First-principles data

## amorphous SiO2 with 4.1 OH/nm², reaction O-H* + HfCpCl3 → O-HfCl3* + CpH (HfCpCl3 = trichloro(cyclopentadienyl)hafnium) at a full inhibitor layer of bis(dimethylamino)dimethylsilane (bound by SiMe2(NMe2)2 + H* → SiC4H12N* + C2H7N; 2.1 per nm²), supercell area of 1.45 nm²
optB88-vdW//r2SCAN+rVV10 results
remark: not checked against measurements; an unconfirmed saddle; one patch of a glass that a learned potential made; the slab has a lower form
apparent barrier (transition state vs. separated reactants): 1.10 eV
activation barrier relative to the adsorbed state: 2.10 eV
inhibitor-induced shift in transition-state energy (inhibited minus uninhibited surface, each at its best site): 1.18 eV